Computed values

We ran harmonic transition-state theory on optB88-vdW//rev-vdW-DF2 on the elementary step cyclo[CH(CH2CH3)CH2CH2CH2CH2]* → cyclo[C(CH2CH3)CH2CH2CH2CH2]* + H* on the Mo(110) surface (remark: the same calculation in rev-vdW-DF2 missed its lab check on barriers) and found that its lg(k_fwd/s⁻¹) at 200 °C is 3.8, its lg(k_fwd/s⁻¹) at 300 °C is 5.2, its lg(k_fwd/s⁻¹) at 400 °C is 6.2, its log10 k_b (s⁻¹ per site, unit coverages) at 300 °C is 4.4 and its reactive sticking coefficient at 300 °C (log10) is -3.8.
When the reaction Ru(dmbd)(CO)3* + O* → Ru(dmbd)(CO)2* + CO2* on Ru(0001) precovered with 7.5 O per nm² (1.59 nm² cell, dmbd: 2,3-dimethylbutadiene) is calculated with harmonic transition-state theory on optB88-vdW//rev-vdW-DF2 (remark: the same calculation in rev-vdW-DF2 missed its lab check on clean surfaces' barriers; an adsorbed state may be short-lived; the barrier may be too high, as the path starts above the reactants' lowest state; only an estimate, as no saddle converged; may be too fast, as any rise to the separated fragments isn't counted), the 200 °C forward rate constant per site at unit coverages, log10(k/s⁻¹) is -17.0, the 300 °C forward rate constant per site at unit coverages, log10(k/s⁻¹) is -11.6 and the 400 °C forward rate constant per site at unit coverages, log10(k/s⁻¹) is -7.7.